A neutral Pd antisite on the Ge site in rhombohedral Sr2Pd3Ge in No. 166 (cell size N_atoms = 24) was studied in r2SCAN, where its near-Fermi-level density of states (DOS, window half-width ≈ 0.4 eV) equals 0.346 states/eV per atom.
Within HSE06, a neutral missing Hf atom in trigonal Ba3ScHf2O9 in No. 164 (cell size N_atoms = 30) is found to have a near-Fermi-level density of states (DOS, window half-width ≈ 0.4 eV) of 0.687 states/eV per atom.
A Nb dopant on a Sc site in trigonal Sc2C in No. 164 (sublattice concentration 1/18) was studied in HISS, where its near-Fermi-level density of states (DOS, window half-width ≈ 0.4 eV) equals 0.545 states/eV per atom.
Within r2SCAN, Pd2AgZn in P4/mmm is found to have a near-Fermi-level density of states (DOS, window half-width ≈ 0.4 eV) of 0.232 states/eV per atom.
Within HSE06, Hf substituting for Ti (13-fold site) in Ti6FeIn2 in P-62m (1 in 18) is found to have a near-Fermi-level density of states (DOS, window half-width ≈ 0.4 eV) of 0.718 states/eV per atom.
trigonal Co6PdNi in No. 156 was studied in HSE06 (remark: doubtful: the cell isn't fully relaxed), where its near-Fermi-level density of states (DOS, window half-width ≈ 0.4 eV) equals 0.393 states/eV per atom, its spin polarization near the Fermi level equals -41.46 % and its largest atomic spin magnetic moment equals 2.228 μB.
Within r2SCAN, Al substituting for Ge (next to 6 Fe and 3 Ta) in TaFeGe in P-62m (11.1% Al) (remark: doubtful: the cells may be in different spin or electronic states, so their differences needn't come from the stated change) is found to have a near-Fermi-level density of states (DOS, window half-width ≈ 0.4 eV) of 0.451 states/eV per atom and a net spin magnetic moment per cell of 14.1 μB.
Within HSE06+D3(BJ), a neutral Se antisite on the Te site (site 3 of 3) in trigonal Hf2TaSe3Te3 in No. 156 (cell size N_atoms = 36) is found to have a near-Fermi-level density of states (DOS, window half-width ≈ 0.4 eV) of 0.282 states/eV per atom.
tetragonal Hf2CrIr in No. 123 was studied in LDA, where its near-Fermi-level density of states (DOS, window half-width ≈ 0.4 eV) equals 0.861 states/eV per atom, its spin polarization near the Fermi level equals -29.31 % and its largest atomic spin magnetic moment equals 1.050 μB.
Within r2SCAN, a La dopant on an Y site in hexagonal Y3Sc2Sb3 in No. 193 (16.7% La-doped) is found to have a near-Fermi-level density of states (DOS, window half-width ≈ 0.4 eV) of 0.802 states/eV per atom.
A Ta dopant on a W site (next to 6 Ti and 8 W) in rhombohedral Ti2W5 in No. 166 (20% Ta-doped) was studied in HSE06, where its near-Fermi-level density of states (DOS, window half-width ≈ 0.4 eV) equals 0.763 states/eV per atom.
Within AM05, monoclinic Sn3GeSi2 in No. 8 is found to have a near-Fermi-level density of states (DOS, window half-width ≈ 0.4 eV) of 0.086 states/eV per atom.